Compound & Space group & System & Method & Result \\
\hline
ScTi3N4 & No. 65 & - & PBEsol & heat of formation -1.98 eV per atom \\
LaIrNiAs2 & P4/nmm & (100) surface, 4.4 Å film & r2SCAN & workfunction 3.83 eV \\
AuCuSn2 & No. 164 & - & PET-OMat-S (machine-learned potential) & V/N 21.6 Å³ per atom \\
GaAl5N6 & No. 8 & Sn atom occupying an Al lattice site (site 2 of 5), sublattice concentration 1/10 & LAK & computed largest spacing between adjacent energy levels near the Fermi level 3.312 eV; computed gap between the highest occupied and lowest unoccupied levels 0.000 eV \\